DFT results

An In atom (bonded to 5 O; 3.98 Å from the defect) at an O vacancy holding two H (charge +2; as one H on metal and a hydroxyl; the missing O was bonded to 1 In, 1 Ga and 1 Zn; nearest metals Ga at 1.8 Å, In at 2.1 Å, Zn at 2.6 Å, Ga at 3.1 Å and Zn at 3.8 Å) in a-InGaZnO4 at a low density of 4.75 g/cm³ was studied in r²SCAN (remark: not checked against measurements; a learned potential made the glass; without the cell's charged background, about 0.2 eV higher per unit of positive charge; with the core hole its sign may differ), where its initial-state In 1s binding-energy shift (relative to its element's mean in the defect-free film) equals 0.20 eV and its initial-state In 1s binding-energy shift (relative to the same atom without the defect) equals 0.01 eV.